DFT results

At the r2SCAN on r2SCAN+rVV10 geometries level, an m-HfO2 (-101) slab in vacuum (P21/c, 8 cation layers) (both in-plane lattice parameters strained by -1.5%, bare faces) (remark: not checked against measurements) shows a specific surface energy (mean of both faces, relative to the equally strained crystal) of 1.60 J/m^2, a relative energy (unstrained monoclinic P21/c bulk taken as zero) of 440.6 meV per cation, a relative energy of the identically strained bulk counterpart (unstrained monoclinic P21/c bulk taken as zero) of 21.1 meV per cation and an unsigned vacuum potential jump ΔV_vac between opposite faces of 0.00 eV.
According to PBEsol on r2SCAN+rVV10 geometries, a free-standing (101) film of 5 cation layers cut from tetragonal (P42/nmc) ZrO2 (indexed on a 3.6 × 3.6 × 5.2 Å cell, 2×1 cell, bare) (remark: not checked against measurements) has a specific surface energy (mean of both faces) of 1.19 J/m^2, an energy measured from that of the bulk P21/c monoclinic structure of 416.6 meV per cation, an energy of the parent bulk crystal relative to the bulk monoclinic (P21/c) phase of 78.7 meV per cation and an unsigned vacuum potential jump ΔV_vac between opposite faces of 0.00 eV.
At the PBEsol on r2SCAN+rVV10 geometries level, an unsupported 3-cation-layer (111) slab cleaved from ferroelectric o-Hf0.5Zr0.5O2 (Pca21) (P ∥ c, alternating Hf/Zr planes, 4 H2O(ads) per face and 1 H⁺ moved (P+ face → P− face) per 45 Å²) (remark: not checked against measurements) shows a specific surface energy (mean of both faces, relative to the crystal and free H2O at 0 K) of -0.40 J/m^2, an E_form from bulk monoclinic P21/c and free molecular H2O at 0 K of -133.4 meV per cation, an energy of the parent bulk crystal relative to the bulk monoclinic (P21/c) phase of 55.2 meV per cation and an energy change per cell on H2O uptake, relative to the bare film (negative if favourable) of -9.537 eV.